First-principles data

Co3NiMgO8 (space group R-3m)
functional: r2SCAN+U
average electron effective mass: 1.40 m_0

PuGe2 (space group I41/amd)
functional: r2SCAN meta-GGA
n(Ge 4p) per atom summed over filled states: 2.6
E_F-referenced center of mass of the occupied Ge 4p partial DOS: -3.43 eV